| Crystal | Space group | System | Theory | Net spin moment of the cell [μB] | Largest spin moment on one atom [μB] |
|---|---|---|---|---|---|
| InVO4-I | - | substitutional Mn impurity at the In site (site 2 of 2), 1 in 4 | HLE17 | 4 | 3.908 |
| potassium mercury tin selenide K2HgSnSe4 | I-42m, No. 121 | substitutional Au impurity at the Hg site, 1 in 4 | DFT-r2SCAN | 1 | 0.243 |